First-principles data

| Compound | System | Method | Remark | TS energy vs. isolated neutral passivated site + H2O(g) [eV] |
|---|---|---|---|---|
| threefold-coordinated Ga atom with one dangling bond and three N neighbours, near the interface between SiO2 and the polar faces of GaN | 0.7 Å into the GaN from interface 1, the Ga face, (0001), of GaN against SiO2, total charge 0, reaction: among the atoms of Ga-F + H2O, a step that breaks Ga-O, Ga-F and O-H and forms Ga-O, Ga-O and F-H | r2SCAN+rVV10 | one path at one site in one model; a more direct path may be much lower; an end point may not be fully relaxed; may include a change elsewhere in the stack; not checked against measurements | -0.38 |